Calculated properties

Si: silicon with 1 Ni, 1 P and 2 H added, and 2 Si removed, structure 5b1dc3; PBEsol; energy relative to the starting structure: -0.35 eV